* Ac2N6P2Zr [No. 166]: r2SCAN cell volume per atom 14.1 Å3/atom
* La3Mg4Si4 [No. 71]: r2SCAN bulk elastic modulus 64 GPa
* CoK6S4 [No. 186]: r²SCAN+rVV10 electric field gradient Vzz at Co -0.63 ×10²¹ V/m², EFG asymmetry parameter η at the Co site 0.00, modulus of the cobalt nuclear quadrupole coupling e²Qq/h 6.35 MHz, position of the highest-frequency peak in the cobalt NQR spectrum 1.36 MHz
* CoPSrZn [No. 129]: r²SCAN+rVV10 net magnetic moment μ 0.12 μ_B/atom
* MoNb14Zn [No. 123]: r2SCAN C11 251 GPa, C12 138 GPa, C13 135 GPa, C33 255 GPa, C44 17.7 GPa, C66 7.1 GPa
* H3O19SV3Zn7 [No. 186]: HSE06 theoretical direct gap Eg^dir 4.35 eV, theoretical electronic band gap Eg with SOC included 4.33 eV
* Cl8H2NaSb [No. 12]: r²SCAN+rVV10 cell volume per atom 23.9 Å3/atom
* Y6Pd2Si [P-62m]: r2SCAN cell volume per atom 25.6 Å3/atom
* CHf3P2 [No. 164]: r2SCAN Im ε_inter at ħω = 0.5 eV 64, Im ε_inter at ħω = 0.75 eV 36, Im ε_inter at ħω = 1 eV 23, Im ε_inter at ħω = 1.25 eV 14, Im ε_inter at ħω = 1.5 eV 9.1, Im ε_inter at ħω = 2 eV 7.8
* KNp2PdS4 [No. 63]: HSE06 theoretical band gap 0.00 eV
* LaNi3 [No. 166]: r2SCAN real part ε1 of the complex permittivity for 633 nm light -1.4, absorptive part ε2 of the complex permittivity for 633 nm light 18
* B4BiMn3O12 [No. 5]: r²SCAN+U bandgap pressure coefficient αP -3.5 meV/GPa, theoretical ∂Eg/∂(ln V) 0.46 eV, theoretical change in the smallest direct energy gap per unit volumetric strain 1.21 eV, fractional change in magnetic moment per fractional change in volume 0.23, K 133 GPa